Q: What does r²SCAN+U+rVV10 give for Ca3Cl2Fe2O5 (I4/mmm, #139) (remark: has imaginary modes; without LO-TO splitting)?
A: The top zone-centre optical mode is 792 cm^-1.

Q: What does r²SCAN+U and HSE06 give for tetragonal perovskite bismuth cobaltate?
A: The high-frequency relative permittivity is 5.84, the ε_ion is 37.6, the refr. index is 2.42, the birefringence is 0.065, the optical reflectivity at photon energies below E_g is 0.172 and the electronic contribution to the polarizability is 9.73 Å³ per formula unit.

Q: What does DFT-r2SCAN give for RhTi2 (I4/mmm, #139) (at a temperature of 600 K)?
A: The cubic force at classical thermal amplitudes (% of harmonic) is 14, the 100 × τ_4ph⁻¹/τ_total⁻¹ for heat-carrying modes is 9 and the percentage contribution of tunneling to thermal conductivity is 1.

Task: estimate the DFT-r2SCAN result for B1 magnesium selenide.
Answer: thermal expansion contribution to the band gap temperature coefficient at 300 K -0.10 meV/K, zero-point lattice expansion (ZPLE) contribution to the band gap ZPR -13 meV and ΔE_g(300 K) from thermal expansion (incl. zero-point) -34 meV